low-density non-crystalline InGaZnO4 (mass density 4.75 g/cm³), In atom (bonded to 5 O at 2.04 to 2.23 Å) (the higher in coupling of 2 such), defect-free, melt-quenched sample 8 by DFT-r2SCAN (remark: such values missed their lab check, which had only other elements; a learned potential made the glass) → ¹¹⁵In C_Q 190 MHz, η (EFG) 0.88